First-principles data

| crystal | space group | case | functional | remark | result |
|---|---|---|---|---|---|
| monoclinic HfO2 | - | complex formed by an oxygen vacancy defect and a tungsten dopant on a hafnium site, S = 1/2 center of charge +1 and roughly C1 symmetry, on the O site coordinated by 4 Hf at 2.20 Å on average | hybrid DFT (HSE06) | - | total spin population on the Hf atoms -0.04 electrons; total spin population on the O atoms 0.18 electrons; total spin population on the W atoms 0.85 electrons |
| clean (110) surface of tungsten | - | one impact of a neutral 25 eV Ne atom, at normal incidence, aiming point 0.1 Å from the highest W atom, line of incidence 0.10 Å from surface W and 1.48 Å from W at a depth of 2.1 Å, substrate at 0 K, depths relative to the highest substrate atom, positive into the substrate | r2SCAN molecular dynamics | one trajectory, not a mean | depth of the impinging particle after 27.3 fs of simulation time -2.05 Å; depth of the impinging particle after 32.4 fs of simulation time -2.69 Å; depth of the impinging particle after 37.4 fs of simulation time -3.34 Å |
| hydroxylated α-cristobalite SiO2(101) (single silanols, 4.9 OH/nm²) | - | band of the bend of OH bonded to Hf and Si (mixed with the Si-O stretch of OH bonded to Si; one mode per cell) at the reacting site before the step O-Hf(OMe)3* + H2S → O-Hf(OMe)2(SH)* + MeOH (earlier: Hf(OMe)4 monomer binds at O-H and loses OMe as MeOH), 1.6 nm² per periodic cell | r2SCAN+rVV10 | not checked against measurements | surface-normal component of the infrared intensity per cell 86 km/mol |
| parallel bilayer of CdI2-type ZnCl2 on GaS sliding from AbbA BcA to AbbA CaB stacking | - | site letters run upward, cations lowercase and anions uppercase, layers constrained to equal in-plane lattice constants | rev-vdW-DF2 | not checked against measurements | a 3.582 Å; change in the electrostatic potential step (top vacuum minus bottom vacuum) 13.9 mV; switchable P_2D (half the absolute change in vertical dipole per area) 0.062 pC/m; peak interlayer shear stress (out of AbbA BcA stacking) 237 MPa |
| CuAu-I ordered InGaAs2 | P-4m2, No. 115 | iridium dopant on a gallium site, chemically ordered alloy, most stable configuration at every charge state | DFT (r2SCAN) | the spin is unsure; not checked against measurements | (+/0) level relative to the valence band maximum 0.29 eV; pressure dependence of the (+1/0) level above E_V, d(E_T − E_V)/dP -7 meV/GPa; pressure coefficient of the depth of the (+1/0) charge transition level below the conduction band edge 103 meV/GPa |
| beta-Si3N4 | - | complex formed by a hafnium dopant on a silicon site and a carbon dopant on a silicon site, charge -1, spin 1/2, about Cs symmetry, nucleus: N with 1 C at 1.46 Å and 2 Si at 1.74 to 1.78 Å, 1.46 Å from the atom with the most spin, mean of 2 alike | r2SCAN on HSE06 geometries | in a test radical the isotropic part was over 25% off the all-electron value | ¹⁴N isotropic hyperfine coupling constant 4.07 MHz; ¹⁴N anisotropic hyperfine constant b (A∥ = a + 2b) 2.86 MHz |
| adsorbed AlH(CH3)2 on the Al-terminated RuAl(100) slab with a preadsorbed acac coverage of 2.5 nm⁻² | - | 1.61 nm² cell, acac: acetylacetonate | rev-vdW-DF2 | this method missed its lab check on clean surfaces | adsorption energy ΔE_ads (exothermic negative) -1.52 eV |
| film of SiO2 on (110) Si0.75Ge0.25 fully strained to Si | - | Si atom (bonded to 1 F at 1.62 Å and 3 Si at 2.34 to 2.37 Å; bonded to the added F; 1.0 Å into the Si0.75Ge0.25 from the interface) at a Si dangling bond (backed by three Si, a centre of the Pb family) with added F (charge 0; 0.3 Å into the Si0.75Ge0.25 from the interface) in a stack | PBEsol ΔSCF on HSE06 geometries | atoms' shifts narrowly missed their lab check; one small model of the interface; the frozen core made Si's shifts 12% too large in test molecules | ΔE_B(Si 2p) with respect to the mean E_B inside the Si0.75Ge0.25 without the defect 0.85 eV; Si 2p binding energy shift due to initial-state effects, relative to the line averaged over the Si0.75Ge0.25 interior before the defect is introduced 0.43 eV; Si 2p core-level shift due to final-state screening, measured from the interior average of the Si0.75Ge0.25 with the defect absent 0.42 eV |
| adsorbate-free Al(111) | - | C atom (bonded to H and 2 C) of intact adsorbed hexafluoroacetylacetone (enol), adsorption density 0.91 nm⁻² | RPBE ΔSCF on r2SCAN+rVV10 geometries | not checked against measurements | core-level C 1s binding-energy shift (relative to C bonded to H and 2 C in gaseous Hhfac, after adding the adsorbate-free surface's work function) -3.16 eV |
| diamond (C) | - | gallium substitutional, charge 0, spin 1/2, about C3v symmetry, nucleus: C with 4 C at 1.53 to 1.54 Å, 3.72 Å from the atom with the most spin, mean of 3 alike | r2SCAN on HSE06 geometries | - | net spin within the atom's Voronoi cell 0.009 electrons |
| uncoated rutile-phase GeO2(110) | - | ordered monolayer of the thiol C8H18S (R-SH → RS* + H*, R = octyl, H* on a surface anion) | optB88-vdW on rev-vdW-DF2 geometries | not checked against measurements; sensitive to the slab's thickness; a small difference, which magnifies errors | ΔE per added molecule (2.80 → 3.74 molecules/nm², ΔE < 0 favorable) -1.4 eV |
| bare WC(0001), ending in W | - | ordered monolayer of the thiol C18H38S (R-SH → RS* + ½ H2, R = octadecyl), 5.47 molecules per nm², 2 per cell | rev-vdW-DF2 | this kind of calculation missed its lab check; such changes were mostly too negative | work function change upon coating -2.47 eV |
| amorphous indium zinc oxide with an atomic In:Zn ratio of 1:5 | - | Zn atom (bonded to 4 O; 3.81 Å from the defect) at an O vacancy holding one H (charge +1; as H on metal; the missing O was bonded to 2 In and 1 Zn; nearest metals Zn at 2.0 Å, In at 2.1 Å, In at 2.5 Å, Zn at 2.8 Å and Zn at 3.2 Å) | DFT (r2SCAN) | not checked against measurements; a learned potential made the glass; without the cell's charged background, about 0.2 eV higher per unit of positive charge; with the core hole its sign may differ | initial-state Zn 1s core-level shift (CLS) from the mean Zn binding energy in the defect-free film 0.27 eV; initial-state ΔBE(Zn 1s) vs. the same atom without the defect 0.07 eV |
| h-BN | P63/mmc | C on B's site next to C on B's site, at the measured lattice, charge +1, spin 1/2, about C2v symmetry, nucleus: C with 3 N at 1.39 Å, part of the defect and with the most spin, mean of 2 alike | hybrid DFT (HSE06) | - | principal ¹³C hyperfine coupling constant of smallest magnitude 8.59 MHz; principal ¹³C hyperfine coupling constant of intermediate magnitude 9.26 MHz; largest-magnitude principal value of the ¹³C hyperfine tensor 129 MHz; core spin-polarisation contribution to the ¹³C Fermi contact term -49.8 MHz |
| a-In–Ga–Zn–O with cation ratio In:Ga:Zn = 2:1:2 | - | In atom (bonded to 6 O; to 5 O without the defect; 2.81 Å from the defect) at an O vacancy holding two H (charge +2; as one H on metal and a hydroxyl; the missing O was bonded to 2 In and 1 Zn; nearest metals In at 1.8 Å, Zn at 2.5 Å, Zn at 2.7 Å, In at 2.8 Å and Zn at 3.2 Å) | DFT (r2SCAN) | such values missed their lab check, which had only other elements; a learned potential made the glass; the structure isn't a minimum in HSE06; includes a lasting rearrangement of the glass | QCC C_Q for In-115 320 MHz; EFG asymmetry parameter η 0.44 |
| bare Au(111) substrate | - | ordered monolayer of the carboxylic acid C12H24O3 (R-COOH → RCOO* + ½ H2, R = 11-hydroxyundecyl), molecular coverage 4.58 nm⁻², 1 per periodic cell | optB88-vdW on rev-vdW-DF2 geometries | this kind of calculation missed its lab check; such changes were mostly too negative; noisy by about 0.05 eV; without the herringbone reconstruction | work function change upon coating -0.46 eV |